| Crystal | Symmetry | System | Functional | Result |
|---|---|---|---|---|
| BiSr₂I | R3̄m | - | DFT (r2SCAN) | lattice constant a 4.919 Å; lattice constant c 23.69 Å; density 5.130 g/cm³; mean distance to the nearest neighbour 3.385 Å |
| Ge6SSe2Te3 | C2/m | at 0.5 GPa | DFT (r2SCAN) | lattice constant a 21.08 Å; lattice constant b 4.069 Å; lattice constant c 7.014 Å; density 5.898 g/cm³; mean distance to the nearest neighbour 2.811 Å; shortest distance from Se to its first shell of neighbours 2.790 Å |
| Hg₃STe₂ | P1 | - | DFT (PBEsol) | lattice constant a 4.475 Å; lattice constant b 7.581 Å; lattice constant c 10.74 Å; density 8.806 g/cm³; mean distance to the nearest neighbour 2.573 Å |
| HfZr2S3Se3 | Cm | -0.8% biaxial strain in the (001) plane | r2SCAN+D3(BJ) | lattice constant a 19.13 Å; lattice constant b 3.686 Å; lattice constant c 6.039 Å; density 5.414 g/cm³; mean distance to the nearest neighbour 2.582 Å; shortest distance from Zr to its first shell of neighbours 2.553 Å |